At the transition-state theory on rev-vdW-DF2//r2SCAN+rVV10 level, the reaction Ru(tmm)(CO)3 → Ru(tmm)(CO)2* + CO (Ru(tmm)(CO)3 = tricarbonyl(trimethylenemethane)ruthenium) at a full inhibitor layer of butylphosphonic acid (bound by BuPO3H2 + OH* → PC4H10O3* + H2O; 1.4 per nm²) on amorphous WO3 with 4.1 OH per nm² (a model of tungsten's native oxide) (1.46 nm² cell, gas at 10 Pa) (remark: not checked against measurements; an unconfirmed saddle; one patch of a glass that a learned potential made; with estimated vibrations) shows a base-10 logarithm of the per-site net rate in s⁻¹ at 150 °C, assuming no competing reactions of -14.9, a base-10 logarithm of the per-site net rate in s⁻¹ at 250 °C, assuming no competing reactions of -12.2 and a base-10 logarithm of the per-site net rate in s⁻¹ at 350 °C, assuming no competing reactions of -10.3. At the B2GP-PLYP-D3(BJ)//ωB97X-D3(BJ) level, the gas-phase dissociative electron attachment e⁻ + Hf(OMe)4(PH3) → Hf(OMe)3(PH3)⁻ (as loosely held pieces) + OCH3 (remark: not checked against measurements) shows a 0 K thermochemical threshold energy of 4.83 eV.